DFT results

Q: What does HSE06 ΔSCF on r2SCAN+rVV10 geometries give for a surface Zn atom (bonded to 4 O; 1.2 Å below the adsorbate-free surface's top heavy atom; one of 3 alike) beside reacted B2H6 (rearranged) on hydroxyl-terminated wurtzite ZnO(0001) with bridging OH at a surface density of 5.6 nm⁻² (surface coverage 0.92 nm⁻²) (remark: its lab check passed, but had no case like this; the slab has an unscreened polarization field; the slab's own field lowers the top's lines by roughly 0.2 eV against the substrate's; its calibration, in a metal, may not carry over; other products may be lower)?
A: The Zn 2p3/2 BE (vs. E_vac of the adsorbate-free surface, one-point calibration to experiment) is 1024.59 eV.